DFT results

Within r2SCAN, Fe3RhPd2 (Cmmm) is found to have a reflectivity at 450 nm of 60 %, a reflectivity at 550 nm of 60 %, a reflectivity at 633 nm of 60 % and a reflectivity at 650 nm of 60 %.
Within r2SCAN, stannite Cu2Se4SnZn is found to have a reflectivity at 450 nm of 25 %, a reflectivity at 550 nm of 26 %, a reflectivity at 633 nm of 25 % and a reflectivity at 650 nm of 25 %.